First-principles data

Compound	Case	Theory	Interatomic distance R(Re-F) for the bond cleaved during the reaction [Å]	Mayer bond order of the Re–F bond broken in the reaction	Carbon–fluorine distance for the bond that the reaction forms [Å]	C-F Mayer bond order (bond formed by the reaction)
complex of ReF₅ with CH₃F produced in the gas-phase abstraction reaction between ReF₆ and CH₃	triplet state	ωB97X-V	2.18	0.27	1.45	0.71